First-principles data

Co3Pd2Ni3 (P3m1) by r²SCAN → average DOS within approximately ±0.2 eV of the Fermi level 0.984 states/eV per atom, spin polarization ratio near the Fermi energy -70.86 %, largest on-site spin moment 2.036 Bohr magnetons
Ba2Zn2GeSn (P-6m2) by GGA-PBEsol → average DOS within approximately ±0.2 eV of the Fermi level 0.307 states/eV per atom